Relaxed structures from a DFT study of In on Ge's site next to interstitial Li in Ge (Fd-3m); at the measured lattice

They can include metastable forms, forms that only their symmetry keeps from distorting, and reference structures, such as a clean host or a free molecule. Many lattices were held, and may come from another functional. Learned potentials proposed many of the starting structures, and made any amorphous part.

A supercell with the defect (215 Ge, 1 In and 1 Li atoms), relaxed in r2SCAN:
217
Lattice="-16.9712 0.0001 0 -0.0001 16.9732 0 0 0 -16.9735" pbc="T T T"
Ge -16.264 0.711 -16.266
Ge -10.602 0.715 -16.265
Ge -4.952 0.715 -16.265
Ge -13.436 3.537 -16.266
Ge -7.786 3.531 -16.265
Ge -2.121 3.539 -16.267
Ge -4.965 6.344 -16.272
Ge -16.269 6.374 -16.271
Ge -10.608 6.364 -16.265
Ge -13.445 9.198 -16.27
Ge -7.783 9.194 -16.265
Ge -10.61 12.022 -16.266
Ge -4.969 12.024 -16.263
Li -2.1 12.002 -16.285
Ge -13.414 14.867 -16.272
Ge -7.787 14.853 -16.265
Ge -2.123 14.872 -16.265
Ge -2.176 9.149 -16.212
Ge -16.219 12.075 -16.211
Ge -12.019 2.126 -14.853
Ge -0.705 2.127 -14.853
Ge -3.536 4.95 -14.851
Ge -14.853 4.958 -14.857
Ge -9.195 4.95 -14.853
Ge -12.027 7.785 -14.857
Ge -6.375 7.766 -14.859
Ge -9.196 10.608 -14.852
Ge -12.018 13.441 -14.85
Ge -14.835 16.278 -14.859
Ge -6.366 2.126 -14.85
Ge -0.724 7.766 -14.833
Ge -3.605 10.55 -14.782
Ge -14.832 10.628 -14.831
Ge -6.371 13.445 -14.845
Ge -0.65 13.507 -14.784
Ge -9.195 16.27 -14.849
Ge -3.542 16.274 -14.845
Ge -13.43 0.712 -13.434
Ge -7.78 0.708 -13.436
Ge -2.122 0.715 -13.435
Ge -16.262 3.537 -13.436
Ge -10.608 3.536 -13.436
Ge -4.951 3.536 -13.436
Ge -2.116 6.344 -13.422
Ge -13.437 6.366 -13.439
Ge -7.785 6.358 -13.434
Ge -16.262 9.192 -13.445
Ge -10.609 9.19 -13.436
Ge -5.009 9.159 -13.378
Ge -13.413 12.017 -13.42
Ge -7.787 12.022 -13.434
Ge -2.124 12.024 -13.418
Ge -16.231 14.909 -13.379
Ge -10.607 14.852 -13.435
Ge -4.955 14.855 -13.432
Ge -14.846 2.125 -12.024
Ge -9.193 2.124 -12.023
Ge -3.538 2.126 -12.021
Ge -6.364 4.95 -12.023
Ge -0.706 4.938 -12.011
Ge -12.021 4.952 -12.026
Ge -14.85 7.782 -12.025
Ge -9.194 7.778 -12.024
Ge -3.529 7.766 -12.012
Ge -12.007 10.608 -12.01
Ge -6.39 10.615 -11.997
Ge -0.698 10.601 -12.021
Ge -14.836 13.432 -12.012
Ge -9.195 13.441 -12.021
Ge -3.542 13.445 -12.016
Ge -12.019 16.268 -12.023
Ge -6.367 16.271 -12.02
Ge -0.713 16.292 -11.998
Ge -16.259 0.718 -10.597
Ge -10.607 0.707 -10.607
Ge -4.951 0.708 -10.607
Ge -13.434 3.536 -10.61
Ge -7.78 3.535 -10.607
Ge -2.123 3.531 -10.601
Ge -16.263 6.363 -10.608
Ge -10.608 6.362 -10.609
Ge -4.954 6.358 -10.602
Ge -13.435 9.192 -10.608
Ge -7.79 9.188 -10.597
Ge -2.122 9.194 -10.604
Ge -16.265 12.022 -10.603
Ge -10.602 12.023 -10.6
Ge -4.953 12.022 -10.6
Ge -13.43 14.854 -10.601
Ge -7.781 14.852 -10.606
Ge -2.123 14.853 -10.6
Ge -12.02 2.122 -9.195
Ge -6.364 2.124 -9.194
Ge -0.708 2.122 -9.196
Ge -14.846 4.95 -9.197
Ge -9.192 4.951 -9.195
Ge -3.535 4.95 -9.191
Ge -12.018 7.777 -9.197
Ge -6.363 7.778 -9.192
Ge -0.704 7.778 -9.194
Ge -14.847 10.607 -9.194
Ge -9.192 10.609 -9.195
Ge -3.535 10.608 -9.191
Ge -12.02 13.438 -9.191
Ge -6.367 13.441 -9.192
Ge -0.706 13.438 -9.191
Ge -14.847 16.266 -9.192
Ge -9.193 16.268 -9.193
Ge -3.538 16.27 -9.192
Ge -13.434 0.705 -7.778
Ge -7.78 0.707 -7.779
Ge -2.122 0.714 -7.784
Ge -16.261 3.523 -7.791
Ge -10.607 3.534 -7.78
Ge -4.951 3.536 -7.778
Ge -13.433 6.361 -7.784
Ge -7.778 6.362 -7.778
Ge -2.122 6.364 -7.778
Ge -16.263 9.191 -7.778
Ge -10.596 9.189 -7.791
Ge -4.951 9.19 -7.778
Ge -13.436 12.022 -7.777
Ge -7.787 12.023 -7.784
Ge -2.122 12.022 -7.776
Ge -16.263 14.851 -7.777
Ge -10.609 14.851 -7.778
Ge -4.952 14.852 -7.779
Ge -14.846 2.119 -6.368
Ge -9.192 2.122 -6.366
Ge -3.535 2.126 -6.367
Ge -12.019 4.95 -6.368
Ge -0.705 4.927 -6.391
Ge -6.361 4.952 -6.365
Ge -14.843 7.775 -6.372
Ge -9.19 7.777 -6.368
Ge -3.53 7.785 -6.36
Ge -11.998 10.607 -6.388
Ge -6.377 10.608 -6.379
Ge -0.705 10.607 -6.365
Ge -14.854 13.433 -6.359
Ge -9.196 13.438 -6.367
Ge -3.537 13.441 -6.368
Ge -12.022 16.264 -6.365
Ge -6.364 16.268 -6.367
Ge -0.706 16.279 -6.378
Ge -16.263 0.706 -4.952
Ge -10.608 0.705 -4.952
Ge -4.953 0.712 -4.956
Ge -13.432 3.53 -4.954
Ge -7.777 3.536 -4.952
Ge -2.122 3.537 -4.951
Ge -16.262 6.326 -4.989
Ge -10.603 6.361 -4.954
Ge -13.4 9.192 -4.986
Ge -7.779 9.191 -4.952
Ge -4.968 12.017 -4.972
Ge -7.786 14.854 -4.956
Ge -2.116 14.866 -4.972
Ge -4.949 6.366 -4.949
Ge -2.117 9.198 -4.941
Ge -16.27 12.017 -4.94
Ge -10.61 12.022 -4.95
Ge -13.438 14.849 -4.948
Ge -0.69 7.732 -3.586
Ge -14.804 10.594 -3.582
Ge -3.556 10.628 -3.553
Ge -6.375 13.432 -3.55
Ge -0.725 13.457 -3.551
Ge -3.528 16.278 -3.551
Ge -12.018 2.119 -3.54
Ge -6.363 2.124 -3.54
Ge -0.704 2.124 -3.54
Ge -14.842 4.945 -3.543
Ge -9.189 4.95 -3.54
Ge -3.53 4.958 -3.533
Ge -12.015 7.775 -3.543
Ge -6.362 7.782 -3.536
Ge -9.193 10.607 -3.539
Ge -12.027 13.433 -3.532
Ge -14.851 16.265 -3.535
Ge -9.195 16.266 -3.539
Ge -16.129 9.055 -2.257
Ge -2.176 12.073 -2.165
Ge -5.008 14.909 -2.154
Ge -13.434 0.706 -2.123
Ge -7.79 0.717 -2.127
Ge -2.122 0.711 -2.122
Ge -16.262 3.536 -2.124
Ge -10.595 3.523 -2.125
Ge -4.951 3.537 -2.124
Ge -13.397 6.325 -2.124
Ge -7.779 6.363 -2.123
Ge -2.117 6.374 -2.117
Ge -10.608 9.191 -2.123
Ge -4.942 9.192 -2.124
Ge -13.446 12.017 -2.115
Ge -7.783 12.022 -2.121
Ge -16.263 14.842 -2.123
Ge -10.61 14.851 -2.123
In -0.603 10.506 -0.81
Ge -3.602 13.506 -0.765
Ge -14.846 2.124 -0.711
Ge -9.19 2.122 -0.707
Ge -3.535 2.127 -0.709
Ge -11.995 4.927 -0.709
Ge -6.376 4.938 -0.709
Ge -0.704 4.953 -0.71
Ge -14.8 7.732 -0.724
Ge -9.193 7.778 -0.71
Ge -3.555 7.766 -0.69
Ge -12.021 10.607 -0.71
Ge -6.366 10.601 -0.716
Ge -9.196 13.438 -0.708
Ge -14.835 13.457 -0.69
Ge -12.008 16.28 -0.708
Ge -6.389 16.292 -0.701
Ge -0.697 16.271 -0.718

A supercell with the defect (439 Ge, 1 In and 1 Li atoms), relaxed in r2SCAN:
441
Lattice="-14.1427 8.4867 16.9735 -8.4855 -16.9732 -14.1446 5.6571 -5.6578 22.6313" pbc="T T T"
Ge -7.776 -13.437 -10.609
Ge -12.02 -14.854 -9.193
Ge -7.778 -16.267 -7.78
Ge -10.609 -13.443 -7.774
Ge -6.363 -17.68 -6.364
Ge -9.192 -14.855 -6.361
Ge -12.022 -12.024 -6.362
Ge -6.362 -12.023 -6.364
Ge -7.78 -13.436 -4.951
Ge -10.608 -10.607 -4.951
Ge -13.438 -13.437 -4.949
Ge -4.95 -10.607 -4.95
Ge -12.023 -14.851 -3.535
Ge -6.366 -14.851 -3.536
Ge -14.85 -12.023 -3.535
Ge -9.194 -12.022 -3.535
Ge -12.021 -9.194 -3.535
Ge -6.366 -9.193 -3.535
Ge -3.537 -6.365 -3.535
Ge -7.781 -16.267 -2.123
Ge -10.608 -13.439 -2.122
Ge -4.952 -13.438 -2.121
Ge -13.438 -10.608 -2.123
Ge -7.779 -10.61 -2.122
Ge -10.607 -7.779 -2.121
Ge -4.95 -7.781 -2.122
Ge -2.122 -4.952 -2.122
Ge -6.364 -17.678 -0.707
Ge -9.19 -14.851 -0.707
Ge -12.024 -12.022 -0.71
Ge -6.362 -12.023 -0.706
Ge -14.852 -9.194 -0.707
Ge -9.192 -9.193 -0.707
Ge -3.533 -9.194 -0.706
Ge -6.364 -6.364 -0.707
Ge -3.536 -3.532 -0.71
Ge -10.604 -16.266 0.707
Ge -4.948 -16.267 0.706
Ge -13.436 -13.437 0.705
Ge -7.776 -13.438 0.707
Ge -16.266 -10.609 0.707
Ge -10.614 -10.608 0.699
Ge -4.948 -10.609 0.707
Ge -13.436 -7.783 0.706
Ge -7.779 -7.78 0.704
Ge -2.118 -7.78 0.707
Ge -10.61 -4.95 0.706
Ge -4.951 -4.944 0.699
Ge -2.122 -2.122 0.705
Ge -9.19 -17.681 2.123
Ge -12.021 -14.852 2.121
Ge -6.36 -14.85 2.125
Ge -14.849 -12.021 2.122
Ge -9.204 -12.023 2.108
Ge -3.534 -12.025 2.121
Ge -17.676 -9.194 2.122
Ge -12.022 -9.194 2.119
Ge -6.365 -9.193 2.118
Ge -14.842 -6.37 2.122
Ge -9.192 -6.364 2.121
Ge -3.535 -6.354 2.108
Ge -6.363 -3.532 2.119
Ge -0.706 -3.536 2.121
Ge -3.535 -0.706 2.122
Ge -4.949 -19.095 3.536
Ge -7.778 -16.264 3.536
Ge -10.607 -13.438 3.534
Ge -4.949 -13.432 3.54
Ge -19.09 -10.608 3.536
Ge -13.434 -10.609 3.535
Ge -7.794 -10.615 3.514
Ge -2.129 -10.611 3.541
Ge -21.922 -7.779 3.535
Ge -16.262 -7.779 3.535
Ge -10.61 -7.778 3.531
Ge -4.946 -7.766 3.515
Ge -2.121 -4.951 3.533
Ge -13.435 -4.949 3.535
Ge -7.778 -4.945 3.531
Ge -10.606 -2.12 3.534
Ge -4.948 -2.122 3.535
Ge -2.119 0.707 3.535
Ge -3.523 -14.897 4.904
Ge -12.02 -12.025 4.95
Ge -6.383 -12.005 4.936
Ge -20.507 -9.193 4.95
Ge -14.849 -9.195 4.95
Ge -9.202 -9.2 4.939
Ge -3.553 -9.174 4.936
Ge -12.023 -6.365 4.949
Ge -6.355 -6.354 4.938
Ge -9.192 -3.534 4.949
Ge -3.532 -3.536 4.949
Ge -3.536 -20.509 4.952
Ge -6.36 -17.676 4.954
Ge -9.192 -14.849 4.951
Ge -17.677 -12.024 4.95
Ge -17.679 -6.365 4.95
Ge -0.709 -6.366 4.951
Ge -14.85 -3.535 4.95
Ge -6.363 -0.708 4.95
Ge -0.705 -0.708 4.951
Ge -1.986 -13.573 6.228
Ge -5.002 -10.557 6.319
Ge -7.836 -7.72 6.333
Ge -10.608 -16.266 6.364
Ge -4.947 -16.259 6.368
Ge -13.435 -13.438 6.365
Ge -7.771 -13.44 6.362
Ge -16.266 -10.608 6.365
Ge -10.61 -10.609 6.365
Ge -19.093 -7.78 6.364
Ge -13.438 -7.778 6.364
Ge -2.119 -7.789 6.362
Ge -16.265 -4.95 6.364
Ge 0.707 -4.95 6.363
Ge -10.621 -4.937 6.361
Ge -4.948 -4.948 6.365
Ge -13.439 -2.118 6.364
Ge -7.78 -2.12 6.364
Ge -2.121 -2.122 6.365
Ge -4.952 0.707 6.365
In -3.431 -12.126 7.678
Ge -6.431 -9.126 7.723
Ge -9.205 -17.693 7.779
Ge -3.536 -17.68 7.779
Ge -12.021 -14.853 7.779
Ge -6.384 -14.869 7.796
Ge -14.849 -12.024 7.78
Ge -9.194 -12.031 7.771
Ge -17.679 -9.193 7.78
Ge -12.023 -9.194 7.78
Ge -0.69 -9.173 7.799
Ge -20.505 -6.366 7.78
Ge -14.851 -6.363 7.78
Ge -3.524 -6.363 7.771
Ge -9.219 -6.338 7.79
Ge -17.678 -3.536 7.779
Ge -12.028 -3.528 7.78
Ge -6.362 -3.533 7.779
Ge -0.704 -3.535 7.778
Ge -14.85 -0.707 7.78
Ge -9.193 -0.705 7.78
Ge -3.534 -0.707 7.78
Ge -6.364 2.123 7.78
Ge -4.952 -19.094 9.193
Ge -7.793 -16.288 9.19
Ge -2.127 -16.26 9.192
Ge -5.003 -13.484 9.244
Ge -10.61 -13.436 9.194
Ge -19.093 -10.607 9.194
Ge -13.439 -10.607 9.194
Ge -7.799 -10.607 9.196
Li -4.931 -10.627 9.177
Ge -2.075 -10.555 9.247
Ge -16.265 -7.778 9.194
Ge -10.615 -7.777 9.195
Ge -4.951 -7.759 9.195
Ge 0.729 -7.764 9.19
Ge -19.092 -4.952 9.193
Ge -13.438 -4.949 9.193
Ge -7.78 -4.942 9.194
Ge -2.121 -4.946 9.194
Ge -16.264 -2.123 9.193
Ge -10.609 -2.12 9.194
Ge -4.951 -2.119 9.195
Ge 0.707 -2.121 9.195
Ge -13.436 0.706 9.194
Ge -7.78 0.709 9.194
Ge -2.122 0.706 9.197
Ge -3.535 -20.507 10.609
Ge -6.363 -17.683 10.611
Ge -9.204 -14.865 10.602
Ge -3.551 -14.863 10.629
Ge -17.676 -12.018 10.609
Ge -12.026 -12.023 10.609
Ge -0.69 -12.004 10.629
Ge -14.851 -9.192 10.61
Ge -9.2 -9.187 10.616
Ge -17.678 -6.365 10.609
Ge -12.024 -6.363 10.611
Ge -6.373 -6.358 10.615
Ge -0.694 -6.353 10.602
Ge -14.85 -3.536 10.61
Ge -9.194 -3.533 10.611
Ge -3.536 -3.533 10.609
Ge 2.124 -3.533 10.61
Ge -17.677 -0.708 10.609
Ge -12.021 -0.706 10.61
Ge -6.366 -0.705 10.61
Ge -0.709 -0.708 10.61
Ge -14.845 2.122 10.613
Ge -9.192 2.122 10.61
Ge -6.431 -12.081 10.676
Ge -3.478 -9.126 10.678
Ge -7.776 -19.098 12.023
Ge -10.613 -16.271 12.024
Ge -4.944 -16.286 12.036
Ge -13.439 -13.438 12.023
Ge -2.116 -13.438 12.014
Ge -16.263 -10.608 12.023
Ge -10.615 -10.608 12.024
Ge -4.953 -10.608 12.043
Ge 0.729 -10.612 12.038
Ge -19.093 -7.779 12.024
Ge -13.438 -7.779 12.023
Ge -7.784 -7.775 12.026
Ge -16.265 -4.95 12.024
Ge -10.609 -4.949 12.022
Ge -4.953 -4.945 12.023
Ge 0.712 -4.945 12.025
Ge -13.436 -2.121 12.023
Ge -7.78 -2.12 12.023
Ge -2.123 -2.121 12.024
Ge -16.265 0.709 12.023
Ge -10.608 0.708 12.024
Ge -4.95 0.706 12.023
Ge -13.434 3.537 12.026
Ge -7.779 3.536 12.024
Ge -7.836 -13.471 12.08
Ge -2.089 -7.721 12.08
Ge -9.192 -17.683 13.436
Ge -3.534 -17.693 13.45
Ge -12.023 -14.851 13.438
Ge -6.358 -14.865 13.448
Ge -0.707 -14.852 13.435
Ge -14.848 -12.022 13.438
Ge -3.527 -12.031 13.439
Ge -17.677 -9.193 13.439
Ge -12.022 -9.191 13.438
Ge -6.37 -9.186 13.443
Ge -0.694 -9.199 13.449
Ge -14.85 -6.364 13.44
Ge -9.193 -6.36 13.441
Ge 2.124 -6.366 13.437
Ge -17.68 -3.536 13.439
Ge -12.022 -3.534 13.439
Ge -6.362 -3.532 13.437
Ge -0.706 -3.532 13.439
Ge -14.852 -0.707 13.438
Ge -9.193 -0.706 13.44
Ge -3.533 -0.706 13.438
Ge -12.022 2.122 13.439
Ge -6.364 2.122 13.439
Ge -9.195 4.95 13.438
Ge -9.218 -12.015 13.464
Ge -3.544 -6.339 13.463
Ge -16.262 -13.441 14.848
Ge -7.773 -4.948 14.849
Ge -7.783 -16.271 14.857
Ge -2.121 -16.267 14.851
Ge -10.619 -13.443 14.866
Ge -4.951 -13.436 14.854
Ge 0.707 -13.438 14.851
Ge -19.093 -10.607 14.851
Ge -13.434 -10.609 14.851
Ge -7.778 -10.608 14.857
Ge -2.123 -10.608 14.854
Ge -16.265 -7.78 14.851
Ge -10.606 -7.779 14.851
Ge -4.95 -7.778 14.858
Ge 0.711 -7.776 14.858
Ge -13.437 -4.95 14.851
Ge -2.117 -4.938 14.864
Ge -16.266 -2.122 14.852
Ge -10.608 -2.122 14.851
Ge -4.947 -2.12 14.852
Ge 0.71 -2.121 14.852
Ge -13.437 0.707 14.851
Ge -7.78 0.707 14.851
Ge -10.609 3.535 14.852
Ge -13.436 6.364 14.851
Ge -14.849 -14.853 16.266
Ge -9.192 -14.854 16.27
Ge -3.534 -14.852 16.267
Ge -17.678 -12.029 16.258
Ge -12.027 -12.025 16.273
Ge -6.363 -12.023 16.269
Ge -0.706 -12.023 16.267
Ge -14.849 -9.196 16.263
Ge -9.193 -9.193 16.268
Ge -3.534 -9.194 16.269
Ge 2.124 -9.192 16.27
Ge -17.678 -6.364 16.267
Ge -12.021 -6.365 16.264
Ge -6.365 -6.364 16.268
Ge -0.705 -6.364 16.269
Ge -14.849 -3.534 16.267
Ge -9.188 -3.536 16.26
Ge -3.535 -3.53 16.273
Ge 2.123 -3.536 16.268
Ge -12.022 -0.705 16.267
Ge -6.364 -0.707 16.266
Ge -14.847 2.121 16.267
Ge -9.192 2.123 16.268
Ge -12.019 4.951 16.267
Ge -10.608 -16.268 17.681
Ge -13.441 -13.439 17.683
Ge -7.778 -13.439 17.682
Ge -2.122 -13.436 17.68
Ge -16.263 -10.623 17.666
Ge -10.608 -10.609 17.681
Ge -4.95 -10.609 17.681
Ge 0.706 -10.607 17.681
Ge -13.435 -7.781 17.677
Ge -7.779 -7.779 17.682
Ge -2.121 -7.78 17.682
Ge 3.536 -7.778 17.682
Ge -16.262 -4.952 17.679
Ge -10.595 -4.952 17.668
Ge 0.708 -4.951 17.681
Ge -4.951 -4.949 17.681
Ge -13.434 -2.121 17.681
Ge -7.78 -2.122 17.68
Ge -2.122 -2.118 17.683
Ge -10.605 0.706 17.68
Ge -4.95 0.707 17.679
Ge -13.433 3.535 17.68
Ge -7.776 3.535 17.68
Ge -12.02 -14.852 19.096
Ge -14.851 -12.024 19.095
Ge -9.191 -12.023 19.097
Ge -3.535 -12.023 19.096
Ge -17.676 -9.216 19.072
Ge -12.021 -9.193 19.095
Ge -6.362 -9.194 19.096
Ge -0.706 -9.194 19.096
Ge -14.844 -6.368 19.091
Ge -9.191 -6.364 19.095
Ge -3.534 -6.365 19.097
Ge 2.122 -6.364 19.096
Ge -11.998 -3.535 19.074
Ge -6.365 -3.534 19.096
Ge -0.705 -3.536 19.096
Ge -14.853 -0.712 19.1
Ge -9.192 -0.707 19.097
Ge -3.536 -0.705 19.096
Ge -12.021 2.119 19.096
Ge -6.363 2.121 19.095
Ge -16.266 -13.436 20.51
Ge -10.608 -13.438 20.51
Ge -13.434 -10.612 20.507
Ge -7.778 -10.608 20.51
Ge -2.122 -10.608 20.51
Ge -16.261 -7.815 20.474
Ge -10.604 -7.781 20.507
Ge -4.951 -7.778 20.51
Ge 0.707 -7.777 20.508
Ge -13.402 -4.95 20.475
Ge -7.78 -4.949 20.509
Ge -2.122 -4.949 20.51
Ge 3.535 -4.95 20.511
Ge -10.607 -2.122 20.51
Ge -4.951 -2.121 20.509
Ge 0.706 -2.12 20.509
Ge -13.438 0.705 20.51
Ge -7.778 0.707 20.509
Ge -10.608 3.535 20.509
Ge -13.436 6.365 20.508
Ge -14.852 -14.851 21.925
Ge -12.021 -12.025 21.924
Ge -6.366 -12.024 21.925
Ge -14.845 -9.199 21.921
Ge -9.193 -9.196 21.924
Ge -3.538 -9.194 21.925
Ge -12.015 -6.367 21.921
Ge -6.367 -6.365 21.925
Ge -0.709 -6.364 21.924
Ge 4.951 -6.364 21.926
Ge -14.806 -3.546 21.88
Ge -9.192 -3.536 21.925
Ge -3.54 -3.539 21.925
Ge 2.119 -3.535 21.925
Ge -12.026 -0.711 21.928
Ge -6.364 -0.707 21.925
Ge -9.192 2.12 21.925
Ge -12.021 4.952 21.924
Ge -13.436 -13.439 23.338
Ge -16.263 -10.608 23.338
Ge -10.595 -10.622 23.337
Ge -13.4 -7.814 23.337
Ge -7.779 -7.781 23.338
Ge -2.124 -7.778 23.337
Ge -10.607 -4.951 23.339
Ge -4.952 -4.953 23.338
Ge 0.705 -4.95 23.338
Ge -13.442 -2.124 23.344
Ge -7.779 -2.121 23.339
Ge -2.128 -2.129 23.339
Ge -10.609 0.708 23.338
Ge -4.951 0.708 23.339
Ge -7.78 3.537 23.339
Ge -14.805 -6.411 24.742
Ge -14.849 -12.022 24.754
Ge -11.999 -9.216 24.753
Ge -6.362 -9.193 24.753
Ge -9.192 -6.365 24.754
Ge -3.534 -6.364 24.753
Ge -12.023 -3.537 24.754
Ge -6.364 -3.536 24.754
Ge -0.706 -3.537 24.754
Ge -9.196 -0.707 24.753
Ge -3.538 -0.709 24.754
Ge -12.01 2.136 24.753
Ge -6.367 2.121 24.754
Ge -13.436 -10.609 26.166
Ge -10.608 -7.78 26.166
Ge -7.78 -4.951 26.166
Ge -2.12 -4.951 26.167
Ge -13.444 -4.946 26.164
Ge -10.61 -2.122 26.167
Ge -4.952 -2.123 26.167
Ge -7.782 0.706 26.166
Ge -10.6 3.542 26.168
Ge -14.852 -9.189 27.58
Ge -12.024 -6.36 27.58
Ge -6.364 -6.364 27.581
Ge -9.193 -3.535 27.583
Ge -3.535 -3.536 27.581
Ge -12.016 -0.704 27.584
Ge -6.365 -0.706 27.583
Ge -9.189 2.122 27.581
Ge -13.434 -7.779 28.994
Ge -10.606 -4.951 28.996
Ge -4.951 -4.95 28.995
Ge -7.777 -2.123 28.996
Ge -2.123 -2.122 28.996
Ge -10.602 0.707 28.996
Ge -4.95 0.705 28.996
Ge -12.007 -3.537 30.424
Ge -6.363 -3.537 30.412
Ge -9.19 -0.708 30.412
Ge -3.535 -0.708 30.411
Ge -10.601 -2.12 31.832
Ge -4.95 -2.123 31.825
Ge -7.779 0.708 31.825
Ge -10.607 3.537 31.824
Ge -6.363 -0.707 33.241
Ge -9.193 2.123 33.24
Ge -4.951 0.709 34.655
Ge -9.194 -0.707 36.07
